Relaxed structures from a DFT study of these cases:
- a 2-atom Sn cluster on bare TiC(100)
- a single Sn adatom on bare TiC(100)
- a 3-atom Sn cluster on bare TiC(100)
- a 4-atom Sn cluster on bare TiC(100)
- a 5-atom Sn cluster on bare TiC(100)
- a 6-atom Sn cluster on bare TiC(100)

They can include metastable forms and reference structures, such as a clean host or a free molecule. Learned potentials proposed many of the starting structures, and made any amorphous part.

A slab (C52Sn5Ti52), relaxed in RPBE with the first 52 atoms held:
109
Lattice="11.0156 0 0 0 11.0156 0 0 0 25" pbc="T T F"
C 0 0 2
Ti 2.118 0.424 2
C 4.237 0.847 2
Ti 6.355 1.271 2
C 8.474 1.695 2
Ti 10.592 2.118 2
C 1.695 2.542 2
Ti 3.813 2.966 2
C 5.932 3.389 2
Ti 8.05 3.813 2
C 10.168 4.237 2
Ti 1.271 4.66 2
C 3.389 5.084 2
Ti 5.508 5.508 2
C 7.626 5.932 2
Ti 9.745 6.355 2
C 0.847 6.779 2
Ti 2.966 7.202 2
C 5.084 7.626 2
Ti 7.202 8.05 2
C 9.321 8.474 2
Ti 0.424 8.897 2
C 2.542 9.321 2
Ti 4.66 9.745 2
C 6.779 10.168 2
Ti 8.897 10.592 2
Ti 0 0 4.16
C 2.118 0.424 4.16
Ti 4.237 0.847 4.16
C 6.355 1.271 4.16
Ti 8.474 1.695 4.16
C 10.592 2.118 4.16
Ti 1.695 2.542 4.16
C 3.813 2.966 4.16
Ti 5.932 3.389 4.16
C 8.05 3.813 4.16
Ti 10.168 4.237 4.16
C 1.271 4.66 4.16
Ti 3.389 5.084 4.16
C 5.508 5.508 4.16
Ti 7.626 5.932 4.16
C 9.745 6.355 4.16
Ti 0.847 6.779 4.16
C 2.966 7.202 4.16
Ti 5.084 7.626 4.16
C 7.202 8.05 4.16
Ti 9.321 8.474 4.16
C 0.424 8.897 4.16
Ti 2.542 9.321 4.16
C 4.66 9.745 4.16
Ti 6.779 10.168 4.16
C 8.897 10.592 4.16
Ti 2.117 0.429 6.342
Ti 6.358 1.27 6.314
Ti 10.597 2.12 6.341
Ti 3.808 2.964 6.341
Ti 8.047 3.814 6.314
Ti 1.272 4.655 6.341
Ti 5.516 5.51 6.315
C 7.623 5.933 6.338
Ti 9.742 6.363 6.315
Ti 2.966 7.205 6.314
C 5.086 7.63 6.338
Ti 7.202 8.05 6.311
C 9.319 8.47 6.338
Ti 0.423 8.895 6.314
Ti 4.663 9.736 6.315
C 6.782 10.167 6.338
Ti 8.889 10.589 6.315
C 0.003 0.001 6.366
C 4.236 0.851 6.366
C 8.474 1.694 6.354
C 1.695 2.542 6.386
C 5.931 3.39 6.354
C 10.169 4.234 6.366
C 3.386 5.083 6.366
C 0.847 6.779 6.354
C 2.542 9.321 6.354
Ti 4.281 0.815 8.444
Ti 10.124 4.269 8.444
Ti 3.421 5.129 8.444
Ti 7.623 5.944 8.439
Ti 5.096 7.63 8.439
Ti 9.309 8.47 8.439
Ti 6.782 10.156 8.439
Ti 10.984 10.971 8.444
Ti 8.444 1.684 8.457
Ti 5.961 3.4 8.457
Ti 0.837 6.808 8.457
Ti 2.553 9.291 8.457
C 2.12 0.417 8.594
C 6.368 1.255 8.56
C 10.585 2.117 8.594
Ti 1.695 2.542 8.567
C 3.82 2.967 8.594
C 8.037 3.829 8.56
C 1.27 4.668 8.594
C 5.513 5.531 8.559
C 9.722 6.36 8.559
C 2.981 7.215 8.56
C 7.202 8.05 8.567
C 0.408 8.884 8.56
C 4.683 9.739 8.559
C 8.892 10.569 8.559
Sn 2.188 0.066 10.862
Sn 10.237 2.052 10.863
Sn 4.17 3.038 10.863
Sn 1.201 5.015 10.864
Sn 1.697 2.539 12.507

A slab (C52Sn5Ti52), relaxed in PBEsol with the first 52 atoms held:
109
Lattice="11.0156 0 0 0 11.0156 0 0 0 25" pbc="T T F"
C 0 0 2
Ti 2.118 0.424 2
C 4.237 0.847 2
Ti 6.355 1.271 2
C 8.474 1.695 2
Ti 10.592 2.118 2
C 1.695 2.542 2
Ti 3.813 2.966 2
C 5.932 3.389 2
Ti 8.05 3.813 2
C 10.168 4.237 2
Ti 1.271 4.66 2
C 3.389 5.084 2
Ti 5.508 5.508 2
C 7.626 5.932 2
Ti 9.745 6.355 2
C 0.847 6.779 2
Ti 2.966 7.202 2
C 5.084 7.626 2
Ti 7.202 8.05 2
C 9.321 8.474 2
Ti 0.424 8.897 2
C 2.542 9.321 2
Ti 4.66 9.745 2
C 6.779 10.168 2
Ti 8.897 10.592 2
Ti 0 0 4.16
C 2.118 0.424 4.16
Ti 4.237 0.847 4.16
C 6.355 1.271 4.16
Ti 8.474 1.695 4.16
C 10.592 2.118 4.16
Ti 1.695 2.542 4.16
C 3.813 2.966 4.16
Ti 5.932 3.389 4.16
C 8.05 3.813 4.16
Ti 10.168 4.237 4.16
C 1.271 4.66 4.16
Ti 3.389 5.084 4.16
C 5.508 5.508 4.16
Ti 7.626 5.932 4.16
C 9.745 6.355 4.16
Ti 0.847 6.779 4.16
C 2.966 7.202 4.16
Ti 5.084 7.626 4.16
C 7.202 8.05 4.16
Ti 9.321 8.474 4.16
C 0.424 8.897 4.16
Ti 2.542 9.321 4.16
C 4.66 9.745 4.16
Ti 6.779 10.168 4.16
C 8.897 10.592 4.16
C 0.002 -0.001 6.309
Ti 2.117 0.427 6.289
C 4.237 0.849 6.309
Ti 6.359 1.27 6.268
C 8.473 1.694 6.301
Ti 10.596 2.12 6.289
C 1.695 2.542 6.32
Ti 3.809 2.964 6.289
C 5.932 3.39 6.301
Ti 8.046 3.814 6.268
C 10.168 4.235 6.309
Ti 1.272 4.657 6.289
C 3.388 5.085 6.309
Ti 5.518 5.511 6.269
C 7.623 5.933 6.287
Ti 9.741 6.365 6.269
C 0.847 6.78 6.301
Ti 2.967 7.206 6.268
C 5.086 7.63 6.287
Ti 7.202 8.05 6.266
C 9.319 8.47 6.287
Ti 0.423 8.894 6.268
C 2.543 9.32 6.301
Ti 4.664 9.735 6.269
C 6.782 10.166 6.287
Ti 8.887 10.589 6.269
Ti 4.282 0.814 8.346
Ti 10.123 4.27 8.346
Ti 3.422 5.13 8.346
Ti 7.623 5.943 8.346
Ti 5.096 7.63 8.346
Ti 9.309 8.47 8.346
Ti 6.782 10.157 8.346
Ti 10.983 10.97 8.346
Ti 8.445 1.684 8.364
Ti 1.695 2.542 8.445
Ti 5.96 3.4 8.364
Ti 0.837 6.807 8.364
Ti 2.553 9.293 8.364
C 2.119 0.419 8.46
C 6.369 1.255 8.456
C 10.587 2.118 8.46
C 3.818 2.966 8.46
C 8.037 3.829 8.456
C 1.27 4.665 8.46
C 5.512 5.531 8.456
C 9.722 6.36 8.456
C 2.982 7.216 8.456
C 7.202 8.05 8.46
C 0.408 8.884 8.456
C 4.683 9.74 8.456
C 8.893 10.569 8.456
Sn 2.176 0.118 10.668
Sn 10.289 2.06 10.669
Sn 4.12 3.026 10.668
Sn 1.21 4.964 10.668
Sn 1.698 2.541 12.28

A slab (C52Sn6Ti52), relaxed in r2SCAN+rVV10 with the first 52 atoms held:
110
Lattice="11.0156 0 0 0 11.0156 0 0 0 25" pbc="T T F"
C 0 0 2
Ti 2.118 0.424 2
C 4.237 0.847 2
Ti 6.355 1.271 2
C 8.474 1.695 2
Ti 10.592 2.118 2
C 1.695 2.542 2
Ti 3.813 2.966 2
C 5.932 3.389 2
Ti 8.05 3.813 2
C 10.168 4.237 2
Ti 1.271 4.66 2
C 3.389 5.084 2
Ti 5.508 5.508 2
C 7.626 5.932 2
Ti 9.745 6.355 2
C 0.847 6.779 2
Ti 2.966 7.202 2
C 5.084 7.626 2
Ti 7.202 8.05 2
C 9.321 8.474 2
Ti 0.424 8.897 2
C 2.542 9.321 2
Ti 4.66 9.745 2
C 6.779 10.168 2
Ti 8.897 10.592 2
Ti 0 0 4.16
C 2.118 0.424 4.16
Ti 4.237 0.847 4.16
C 6.355 1.271 4.16
Ti 8.474 1.695 4.16
C 10.592 2.118 4.16
Ti 1.695 2.542 4.16
C 3.813 2.966 4.16
Ti 5.932 3.389 4.16
C 8.05 3.813 4.16
Ti 10.168 4.237 4.16
C 1.271 4.66 4.16
Ti 3.389 5.084 4.16
C 5.508 5.508 4.16
Ti 7.626 5.932 4.16
C 9.745 6.355 4.16
Ti 0.847 6.779 4.16
C 2.966 7.202 4.16
Ti 5.084 7.626 4.16
C 7.202 8.05 4.16
Ti 9.321 8.474 4.16
C 0.424 8.897 4.16
Ti 2.542 9.321 4.16
C 4.66 9.745 4.16
Ti 6.779 10.168 4.16
C 8.897 10.592 4.16
Ti 2.116 0.422 6.304
C 4.237 0.848 6.335
Ti 6.358 1.268 6.287
C 8.472 1.692 6.322
Ti 10.591 2.117 6.304
C 1.697 2.541 6.332
Ti 3.814 2.964 6.31
C 5.934 3.388 6.331
Ti 8.049 3.811 6.284
C 10.171 4.235 6.325
Ti 1.27 4.662 6.301
C 3.388 5.087 6.336
Ti 5.515 5.514 6.308
C 7.627 5.931 6.324
Ti 9.744 6.36 6.287
C 0.846 6.779 6.327
Ti 2.965 7.206 6.288
C 5.082 7.63 6.327
Ti 7.201 8.048 6.306
C 9.319 8.471 6.322
Ti 0.424 8.896 6.287
C 2.538 9.325 6.326
Ti 4.663 9.743 6.291
C 6.779 10.167 6.324
Ti 8.892 10.588 6.289
C 0 11.012 6.327
Ti 4.269 0.825 8.407
Ti 8.456 1.683 8.398
Ti 1.688 2.542 8.402
Ti 5.971 3.371 8.402
Ti 10.144 4.25 8.39
Ti 3.386 5.119 8.402
Ti 7.664 5.907 8.402
Ti 0.838 6.806 8.402
Ti 5.049 7.658 8.408
Ti 9.338 8.471 8.397
Ti 2.54 9.302 8.396
Ti 6.779 10.184 8.403
Ti 10.981 10.983 8.395
C 2.119 0.418 8.511
C 6.372 1.258 8.491
C 10.577 2.111 8.467
C 3.833 2.971 8.499
C 8.059 3.809 8.485
C 1.27 4.673 8.503
C 5.509 5.51 8.471
C 9.744 6.349 8.49
C 2.953 7.23 8.485
C 7.203 8.054 8.508
C 0.409 8.885 8.494
C 4.656 9.749 8.486
C 8.897 10.582 8.483
Sn 2.059 0.425 10.746
Sn 10.521 2.091 10.718
Sn 5.579 5.579 10.687
Sn 7.218 8.007 10.731
Sn 3.883 3.011 10.755
Sn 1.241 4.63 10.755

A slab (C52Sn6Ti52), relaxed in r2SCAN+rVV10 with the first 52 atoms held:
110
Lattice="11.0156 0 0 0 11.0156 0 0 0 25" pbc="T T F"
C 0 0 2
Ti 2.118 0.424 2
C 4.237 0.847 2
Ti 6.355 1.271 2
C 8.474 1.695 2
Ti 10.592 2.118 2
C 1.695 2.542 2
Ti 3.813 2.966 2
C 5.932 3.389 2
Ti 8.05 3.813 2
C 10.168 4.237 2
Ti 1.271 4.66 2
C 3.389 5.084 2
Ti 5.508 5.508 2
C 7.626 5.932 2
Ti 9.745 6.355 2
C 0.847 6.779 2
Ti 2.966 7.202 2
C 5.084 7.626 2
Ti 7.202 8.05 2
C 9.321 8.474 2
Ti 0.424 8.897 2
C 2.542 9.321 2
Ti 4.66 9.745 2
C 6.779 10.168 2
Ti 8.897 10.592 2
Ti 0 0 4.16
C 2.118 0.424 4.16
Ti 4.237 0.847 4.16
C 6.355 1.271 4.16
Ti 8.474 1.695 4.16
C 10.592 2.118 4.16
Ti 1.695 2.542 4.16
C 3.813 2.966 4.16
Ti 5.932 3.389 4.16
C 8.05 3.813 4.16
Ti 10.168 4.237 4.16
C 1.271 4.66 4.16
Ti 3.389 5.084 4.16
C 5.508 5.508 4.16
Ti 7.626 5.932 4.16
C 9.745 6.355 4.16
Ti 0.847 6.779 4.16
C 2.966 7.202 4.16
Ti 5.084 7.626 4.16
C 7.202 8.05 4.16
Ti 9.321 8.474 4.16
C 0.424 8.897 4.16
Ti 2.542 9.321 4.16
C 4.66 9.745 4.16
Ti 6.779 10.168 4.16
C 8.897 10.592 4.16
C 11.011 0.001 6.333
Ti 2.12 0.42 6.304
C 4.241 0.849 6.335
Ti 6.354 1.268 6.29
C 8.479 1.694 6.328
Ti 10.582 2.113 6.293
C 1.695 2.542 6.338
Ti 3.823 2.971 6.293
C 5.927 3.391 6.328
Ti 8.051 3.816 6.29
C 10.164 4.235 6.335
Ti 1.269 4.664 6.304
C 3.394 5.084 6.333
Ti 5.511 5.508 6.287
C 7.624 5.932 6.328
Ti 9.742 6.361 6.298
C 0.844 6.78 6.325
Ti 2.972 7.207 6.283
C 5.085 7.63 6.326
Ti 7.202 8.05 6.291
C 9.319 8.47 6.326
Ti 0.418 8.892 6.283
C 2.545 9.319 6.325
Ti 4.663 9.739 6.298
C 6.78 10.168 6.328
Ti 8.894 10.592 6.287
Ti 4.262 0.849 8.396
Ti 8.441 1.687 8.399
Ti 1.695 2.542 8.388
Ti 5.965 3.397 8.399
Ti 10.143 4.235 8.396
Ti 3.411 5.122 8.396
Ti 7.599 5.932 8.397
Ti 0.869 6.809 8.392
Ti 5.094 7.608 8.399
Ti 9.31 8.492 8.399
Ti 2.52 9.29 8.392
Ti 6.806 10.168 8.397
Ti 10.994 10.977 8.396
C 2.113 0.413 8.458
C 6.377 1.283 8.499
C 10.585 2.114 8.544
C 3.821 2.97 8.544
C 8.028 3.802 8.499
C 1.276 4.671 8.458
C 5.516 5.526 8.494
C 9.738 6.356 8.513
C 2.965 7.203 8.492
C 7.202 8.05 8.494
C 0.425 8.896 8.492
C 4.667 9.744 8.513
C 8.889 10.574 8.494
Sn 2.127 0.314 10.693
Sn 1.262 4.77 10.693
Sn 9.738 6.319 10.734
Sn 4.667 9.781 10.734
Sn 10.585 2.139 10.793
Sn 3.82 2.945 10.793

A slab (C52Sn6Ti52), relaxed in r2SCAN+rVV10 with the first 52 atoms held:
110
Lattice="11.0156 0 0 0 11.0156 0 0 0 25" pbc="T T F"
C 0 0 2
Ti 2.118 0.424 2
C 4.237 0.847 2
Ti 6.355 1.271 2
C 8.474 1.695 2
Ti 10.592 2.118 2
C 1.695 2.542 2
Ti 3.813 2.966 2
C 5.932 3.389 2
Ti 8.05 3.813 2
C 10.168 4.237 2
Ti 1.271 4.66 2
C 3.389 5.084 2
Ti 5.508 5.508 2
C 7.626 5.932 2
Ti 9.745 6.355 2
C 0.847 6.779 2
Ti 2.966 7.202 2
C 5.084 7.626 2
Ti 7.202 8.05 2
C 9.321 8.474 2
Ti 0.424 8.897 2
C 2.542 9.321 2
Ti 4.66 9.745 2
C 6.779 10.168 2
Ti 8.897 10.592 2
Ti 0 0 4.16
C 2.118 0.424 4.16
Ti 4.237 0.847 4.16
C 6.355 1.271 4.16
Ti 8.474 1.695 4.16
C 10.592 2.118 4.16
Ti 1.695 2.542 4.16
C 3.813 2.966 4.16
Ti 5.932 3.389 4.16
C 8.05 3.813 4.16
Ti 10.168 4.237 4.16
C 1.271 4.66 4.16
Ti 3.389 5.084 4.16
C 5.508 5.508 4.16
Ti 7.626 5.932 4.16
C 9.745 6.355 4.16
Ti 0.847 6.779 4.16
C 2.966 7.202 4.16
Ti 5.084 7.626 4.16
C 7.202 8.05 4.16
Ti 9.321 8.474 4.16
C 0.424 8.897 4.16
Ti 2.542 9.321 4.16
C 4.66 9.745 4.16
Ti 6.779 10.168 4.16
C 8.897 10.592 4.16
C 0.002 0.002 6.336
Ti 2.114 0.426 6.313
C 4.238 0.847 6.328
Ti 6.358 1.27 6.286
C 8.477 1.697 6.32
Ti 10.59 2.128 6.32
Ti 3.81 2.971 6.309
C 5.928 3.391 6.324
Ti 8.049 3.817 6.285
C 10.165 4.238 6.322
Ti 1.267 4.657 6.316
C 3.387 5.08 6.343
Ti 5.511 5.506 6.293
C 7.621 5.933 6.31
Ti 9.743 6.361 6.286
C 0.846 6.779 6.323
Ti 2.969 7.203 6.293
C 5.085 7.63 6.324
Ti 7.204 8.047 6.287
C 9.323 8.473 6.31
Ti 0.421 8.896 6.287
C 2.545 9.32 6.331
Ti 4.664 9.736 6.296
C 6.782 10.165 6.315
Ti 8.898 10.591 6.285
C 1.695 2.547 6.353
Ti 4.269 0.843 8.376
Ti 8.446 1.687 8.394
Ti 5.964 3.399 8.405
Ti 10.114 4.279 8.402
Ti 3.409 5.122 8.411
Ti 7.621 5.944 8.385
Ti 0.836 6.809 8.396
Ti 5.1 7.604 8.4
Ti 9.314 8.468 8.386
Ti 2.527 9.283 8.404
Ti 6.822 10.164 8.381
Ti 10.983 10.985 8.404
C 2.107 0.421 8.493
C 6.393 1.269 8.476
C 10.585 2.111 8.508
Ti 1.689 2.549 8.475
C 3.825 2.962 8.543
C 8.031 3.833 8.485
C 1.279 4.671 8.512
C 5.511 5.527 8.498
C 9.722 6.366 8.483
C 2.967 7.202 8.496
C 7.215 8.044 8.488
C 0.413 8.881 8.494
C 4.673 9.74 8.514
C 8.894 10.573 8.48
Sn 2.198 0.178 10.716
Sn 10.183 2.368 10.739
Sn 0.903 4.86 10.733
Sn 4.83 9.965 10.737
Sn 4.238 2.674 10.779
Sn 1.739 2.511 12.379

A slab (C52Sn6Ti52), relaxed in r2SCAN+rVV10 with the first 52 atoms held:
110
Lattice="11.0156 0 0 0 11.0156 0 0 0 25" pbc="T T F"
C 0 0 2
Ti 2.118 0.424 2
C 4.237 0.847 2
Ti 6.355 1.271 2
C 8.474 1.695 2
Ti 10.592 2.118 2
C 1.695 2.542 2
Ti 3.813 2.966 2
C 5.932 3.389 2
Ti 8.05 3.813 2
C 10.168 4.237 2
Ti 1.271 4.66 2
C 3.389 5.084 2
Ti 5.508 5.508 2
C 7.626 5.932 2
Ti 9.745 6.355 2
C 0.847 6.779 2
Ti 2.966 7.202 2
C 5.084 7.626 2
Ti 7.202 8.05 2
C 9.321 8.474 2
Ti 0.424 8.897 2
C 2.542 9.321 2
Ti 4.66 9.745 2
C 6.779 10.168 2
Ti 8.897 10.592 2
Ti 0 0 4.16
C 2.118 0.424 4.16
Ti 4.237 0.847 4.16
C 6.355 1.271 4.16
Ti 8.474 1.695 4.16
C 10.592 2.118 4.16
Ti 1.695 2.542 4.16
C 3.813 2.966 4.16
Ti 5.932 3.389 4.16
C 8.05 3.813 4.16
Ti 10.168 4.237 4.16
C 1.271 4.66 4.16
Ti 3.389 5.084 4.16
C 5.508 5.508 4.16
Ti 7.626 5.932 4.16
C 9.745 6.355 4.16
Ti 0.847 6.779 4.16
C 2.966 7.202 4.16
Ti 5.084 7.626 4.16
C 7.202 8.05 4.16
Ti 9.321 8.474 4.16
C 0.424 8.897 4.16
Ti 2.542 9.321 4.16
C 4.66 9.745 4.16
Ti 6.779 10.168 4.16
C 8.897 10.592 4.16
C 0.004 0 6.328
Ti 2.119 0.421 6.285
C 4.238 0.846 6.33
Ti 6.349 1.275 6.311
C 8.476 1.696 6.342
Ti 10.598 2.118 6.305
C 1.69 2.541 6.323
Ti 3.814 2.969 6.297
C 5.927 3.391 6.347
Ti 8.043 3.816 6.31
C 10.168 4.238 6.333
Ti 1.272 4.664 6.284
C 3.387 5.085 6.324
Ti 5.505 5.508 6.309
C 7.625 5.929 6.333
Ti 9.753 6.358 6.284
C 0.846 6.781 6.312
Ti 2.967 7.205 6.29
C 5.083 7.622 6.324
Ti 7.198 8.049 6.288
C 9.323 8.475 6.321
Ti 0.428 8.89 6.286
C 2.545 9.319 6.313
Ti 4.653 9.743 6.289
C 6.779 10.168 6.332
Ti 8.9 10.588 6.304
Ti 4.195 0.836 8.4
Ti 8.486 1.689 8.404
Ti 1.719 2.549 8.396
Ti 10.197 4.276 8.402
Ti 3.343 5.085 8.385
Ti 7.661 5.971 8.392
Ti 0.857 6.788 8.39
Ti 5.072 7.648 8.408
Ti 9.332 8.451 8.393
Ti 2.541 9.312 8.389
Ti 6.759 10.129 8.396
Ti 0.042 10.984 8.386
C 2.128 0.408 8.49
C 6.338 1.272 8.499
C 10.607 2.124 8.504
C 3.775 2.958 8.486
Ti 5.888 3.39 8.463
C 8.041 3.817 8.505
C 1.273 4.679 8.492
C 5.493 5.503 8.508
C 9.756 6.373 8.49
C 2.947 7.203 8.497
C 7.211 8.048 8.483
C 0.441 8.895 8.493
C 4.651 9.726 8.499
C 8.905 10.575 8.492
Sn 6.431 1.079 10.709
Sn 8.214 3.908 10.748
Sn 5.532 5.82 10.708
Sn 10.703 2.093 10.754
Sn 8.989 10.5 10.751
Sn 5.704 3.353 12.262

A slab (C52Sn6Ti52), relaxed in RPBE with the first 52 atoms held:
110
Lattice="11.0156 0 0 0 11.0156 0 0 0 25" pbc="T T F"
C 0 0 2
Ti 2.118 0.424 2
C 4.237 0.847 2
Ti 6.355 1.271 2
C 8.474 1.695 2
Ti 10.592 2.118 2
C 1.695 2.542 2
Ti 3.813 2.966 2
C 5.932 3.389 2
Ti 8.05 3.813 2
C 10.168 4.237 2
Ti 1.271 4.66 2
C 3.389 5.084 2
Ti 5.508 5.508 2
C 7.626 5.932 2
Ti 9.745 6.355 2
C 0.847 6.779 2
Ti 2.966 7.202 2
C 5.084 7.626 2
Ti 7.202 8.05 2
C 9.321 8.474 2
Ti 0.424 8.897 2
C 2.542 9.321 2
Ti 4.66 9.745 2
C 6.779 10.168 2
Ti 8.897 10.592 2
Ti 0 0 4.16
C 2.118 0.424 4.16
Ti 4.237 0.847 4.16
C 6.355 1.271 4.16
Ti 8.474 1.695 4.16
C 10.592 2.118 4.16
Ti 1.695 2.542 4.16
C 3.813 2.966 4.16
Ti 5.932 3.389 4.16
C 8.05 3.813 4.16
Ti 10.168 4.237 4.16
C 1.271 4.66 4.16
Ti 3.389 5.084 4.16
C 5.508 5.508 4.16
Ti 7.626 5.932 4.16
C 9.745 6.355 4.16
Ti 0.847 6.779 4.16
C 2.966 7.202 4.16
Ti 5.084 7.626 4.16
C 7.202 8.05 4.16
Ti 9.321 8.474 4.16
C 0.424 8.897 4.16
Ti 2.542 9.321 4.16
C 4.66 9.745 4.16
Ti 6.779 10.168 4.16
C 8.897 10.592 4.16
Ti 2.116 0.422 6.329
Ti 6.356 1.269 6.313
C 8.472 1.693 6.347
Ti 10.592 2.118 6.332
Ti 3.814 2.964 6.338
Ti 8.049 3.812 6.31
Ti 1.27 4.661 6.329
Ti 5.514 5.514 6.337
Ti 9.744 6.359 6.313
Ti 2.966 7.204 6.315
Ti 7.202 8.049 6.33
C 9.319 8.471 6.348
Ti 0.423 8.897 6.312
Ti 4.663 9.744 6.316
C 6.779 10.167 6.35
Ti 8.893 10.589 6.314
C 4.236 0.848 6.362
C 1.696 2.541 6.368
C 5.934 3.389 6.359
C 10.171 4.235 6.354
C 3.388 5.086 6.369
C 7.628 5.932 6.353
C 0.846 6.778 6.353
C 5.083 7.63 6.356
C 2.539 9.324 6.352
C -0.001 11.012 6.356
Ti 8.454 1.683 8.446
Ti 10.146 4.249 8.447
Ti 9.338 8.472 8.446
Ti 2.54 9.301 8.444
Ti 4.266 0.825 8.461
C 10.575 2.111 8.535
Ti 1.688 2.54 8.469
Ti 5.968 3.372 8.457
Ti 3.387 5.115 8.466
C 5.51 5.512 8.543
Ti 7.662 5.909 8.457
Ti 0.839 6.805 8.451
Ti 5.052 7.655 8.464
Ti 6.778 10.184 8.451
Ti 10.983 10.985 8.45
C 2.119 0.416 8.58
C 6.372 1.258 8.559
C 3.832 2.969 8.57
C 8.058 3.81 8.556
C 1.269 4.673 8.578
C 9.745 6.351 8.561
C 2.954 7.23 8.555
C 7.205 8.057 8.573
C 0.409 8.884 8.562
C 4.656 9.748 8.556
C 8.896 10.583 8.553
Sn 10.466 2.081 10.83
Sn 5.589 5.577 10.807
Sn 7.242 8.047 10.836
Sn 2.048 0.387 10.857
Sn 3.92 2.977 10.876
Sn 1.236 4.647 10.873

A slab (C52Sn6Ti52), relaxed in PBEsol with the first 52 atoms held:
110
Lattice="11.0156 0 0 0 11.0156 0 0 0 25" pbc="T T F"
C 0 0 2
Ti 2.118 0.424 2
C 4.237 0.847 2
Ti 6.355 1.271 2
C 8.474 1.695 2
Ti 10.592 2.118 2
C 1.695 2.542 2
Ti 3.813 2.966 2
C 5.932 3.389 2
Ti 8.05 3.813 2
C 10.168 4.237 2
Ti 1.271 4.66 2
C 3.389 5.084 2
Ti 5.508 5.508 2
C 7.626 5.932 2
Ti 9.745 6.355 2
C 0.847 6.779 2
Ti 2.966 7.202 2
C 5.084 7.626 2
Ti 7.202 8.05 2
C 9.321 8.474 2
Ti 0.424 8.897 2
C 2.542 9.321 2
Ti 4.66 9.745 2
C 6.779 10.168 2
Ti 8.897 10.592 2
Ti 0 0 4.16
C 2.118 0.424 4.16
Ti 4.237 0.847 4.16
C 6.355 1.271 4.16
Ti 8.474 1.695 4.16
C 10.592 2.118 4.16
Ti 1.695 2.542 4.16
C 3.813 2.966 4.16
Ti 5.932 3.389 4.16
C 8.05 3.813 4.16
Ti 10.168 4.237 4.16
C 1.271 4.66 4.16
Ti 3.389 5.084 4.16
C 5.508 5.508 4.16
Ti 7.626 5.932 4.16
C 9.745 6.355 4.16
Ti 0.847 6.779 4.16
C 2.966 7.202 4.16
Ti 5.084 7.626 4.16
C 7.202 8.05 4.16
Ti 9.321 8.474 4.16
C 0.424 8.897 4.16
Ti 2.542 9.321 4.16
C 4.66 9.745 4.16
Ti 6.779 10.168 4.16
C 8.897 10.592 4.16
Ti 2.116 0.421 6.282
C 4.237 0.847 6.309
Ti 6.358 1.268 6.267
C 8.472 1.692 6.298
Ti 10.591 2.117 6.282
C 1.696 2.541 6.304
Ti 3.815 2.964 6.287
C 5.935 3.388 6.306
Ti 8.05 3.811 6.264
C 10.171 4.235 6.301
Ti 1.269 4.663 6.28
C 3.388 5.088 6.31
Ti 5.514 5.514 6.286
C 7.629 5.93 6.299
Ti 9.745 6.359 6.267
C 0.845 6.779 6.303
Ti 2.964 7.206 6.268
C 5.081 7.631 6.302
Ti 7.201 8.048 6.285
C 9.319 8.471 6.298
Ti 0.423 8.896 6.267
C 2.538 9.324 6.301
Ti 4.663 9.744 6.27
C 6.779 10.167 6.3
Ti 8.892 10.588 6.269
C 11.014 11.011 6.303
Ti 4.266 0.827 8.365
Ti 8.456 1.683 8.357
C 10.579 2.112 8.422
Ti 1.69 2.543 8.354
C 3.833 2.971 8.45
Ti 5.969 3.372 8.361
Ti 10.146 4.249 8.35
Ti 3.386 5.117 8.361
C 5.509 5.51 8.425
Ti 7.661 5.907 8.359
Ti 0.839 6.805 8.36
Ti 5.049 7.655 8.364
Ti 9.337 8.472 8.356
Ti 2.539 9.303 8.355
Ti 6.777 10.183 8.361
Ti 10.984 10.985 8.354
C 2.119 0.42 8.461
C 6.371 1.258 8.454
C 8.059 3.809 8.454
C 1.27 4.672 8.458
C 9.745 6.35 8.458
C 2.952 7.231 8.451
C 7.202 8.053 8.456
C 0.41 8.885 8.457
C 4.655 9.748 8.453
C 8.896 10.582 8.452
Sn 5.57 5.576 10.634
Sn 2.061 0.446 10.687
Sn 10.515 2.094 10.659
Sn 3.897 3 10.697
Sn 1.25 4.617 10.699
Sn 7.217 8.012 10.67
